First-principles data

[ωB97X-D3(BJ)] reactant-complex minimum on the gas-phase potential energy surface for the oxidative addition Ni(CO)3 + N2H4 → Ni(NH2)2(CO)3, in the singlet electronic state: N-N distance (bond that the reaction breaks) = 1.43 Å, N-N Mayer bond order (bond that the reaction breaks) = 1.08, Ni-N distance (shorter bond that the reaction forms) = 2.11 Å, Ni-N Mayer bond order (shorter bond that the reaction forms) = 0.32, Ni-N distance (longer bond that the reaction forms) = 2.98 Å, Ni-N Mayer bond order (longer bond that the reaction forms) = 0.00
[ωB97X-D3(BJ)] reactant complex of the gas-phase oxidative addition Ir(C2H4)Cp + N2H4 → Ir(C2H4)(NH2)2Cp, in the singlet electronic state: N-N distance (bond that the reaction breaks) = 1.44 Å, N-N Mayer bond order (bond that the reaction breaks) = 1.06, Ir-N distance (shorter bond that the reaction forms) = 2.12 Å, Ir-N Mayer bond order (shorter bond that the reaction forms) = 0.52, Ir-N distance (longer bond that the reaction forms) = 3.01 Å, Ir-N Mayer bond order (longer bond that the reaction forms) = 0.00